Computed values

Ag2V2TiS6 (C2/m) / DFT (PBEsol) / formation energy per atom -0.83 eV atom⁻¹
ZrLa2CaO6 (R-3), (11-20) surface, film 6.0 angstroms in thickness / HSE06 hybrid DFT / mean nearest-neighbor separation 2.119 Å / film thickness (nucleus to nucleus) 5.127 Å / minimum interatomic distance 1.946 Å
PtPdCaGe2 (I-4m2), V_Ge^×, periodic cell with 25 atoms / optB88-vdW / DOS within ~0.4 eV of EF 0.450 states/eV per atom
RhGaSb (F-43m), (110) surface, 4.3 Å film / r2SCAN meta-GGA / surface energy 0.86 J/m2
Zn3Au3Ti (R-3), (0001) surface, film 12.0 angstroms in thickness / r2SCAN meta-GGA / magnetic moment per atom 0.16 μ_B/atom
TiTa2Ba3O9 (P-3m1) / HSE06 hybrid DFT / mean atomic volume 13.3 A^3/atom
SnCa2Se4 (Cmmm), Sn_i^×, 28-atom supercell, referenced to the pure elements / PET-MAD-S 1.6 (machine-learned potential) / formation energy -0.26 eV
MnCsBr3 (P6_3/mmc), (10-10) surface, film 19.6 angstroms in thickness / HISS (remark: not the ground state) / E_vac − E_VBM 6.39 eV